{"compound": "Pb4SSe2Te", "space_group": "Cm", "system": "+1.5% biaxial strain in the (100) plane", "method": "GFN1-xTB (tight binding)", "volume [Å³ per atom]": 26.3}